{"compound": "Ti2V4C5", "space_group": "C2/m", "method": "r²SCAN", "bulk resistivity at room temperature [μΩ·cm]": 28.0}